AlGaSb2 in P-4m2, point defect Co_Ga, alloy with an ordered atomic arrangement by DD-RSH-CAM (remark: a further charge may be stable; this method missed its lab check) -> highest stable charge state 0.00 e, lowest thermodynamically stable charge state -1 e